Simulation summary

Task: estimate the rev-vdW-DF2 result for AlH(CH3) adsorbed on Al-terminated RuAl(100) precovered with 11.2 CO per nm² (1.07 nm² cell) (remark: the layer rearranges into a higher form than its reference, and a lower one may exist; an adsorbed state may be short-lived).
Answer: Al-C bond length within the adsorbate 1.94 Å, longest C-H bond length within the adsorbate 1.10 Å and Al-H bond length within the adsorbate 1.57 Å